DFT results

r2SCAN run on Zr₂CrN₃ in Immm, (010)-oriented surface, 4.5 Å thick film finished: E_surf = 1.20 J m⁻²
r2SCAN run on CsCuAs in C2/m, (010) surface, 6.2 Å film finished: E_surf = 0.49 J m⁻²
HISS run on CrIr in P4/mmm, (101)-oriented surface, 8.6 Å thick film (remark: doubtful: it includes the strain energy of another functional's geometry) finished: E_surf = 2.91 J m⁻²
PET-OMat-S (machine-learned potential) run on Mg2Rh3In in P4/mmm, (110) surface, 8.9 Å film finished: E_surf = 1.38 J m⁻²
r2SCAN+SOC run on Ba₂Se₃ in P-1, (010)-oriented surface, 4.9 Å thick film (remark: doubtful: it includes the strain energy of another functional's geometry) finished: E_surf = 0.51 J m⁻²
PET-MAD-S 1.6 (machine-learned potential) run on NbMoGe4 in C2/m, (110) surface, 9.3 Å film finished: E_surf = 1.58 J m⁻²
r2SCAN run on V₇Pt in I4/mmm, (100)-oriented surface, 4.2 Å thick film finished: E_surf = 2.78 J m⁻²
MEAM (force field) run on Co₃Cu in P4/mmm, (110)-oriented surface, 5.2 Å thick film finished: E_surf = 1.99 J m⁻²